Computed values

La2TaNbO8 (P-1) was studied in r²SCAN, where its formation energy equals -3.52 eV per atom. Within HSE, AlGaB4 (Fmm2) (remark: doubtful: it includes the strain energy of another functional's geometry) is found to have a formation energy of 0.18 eV per atom.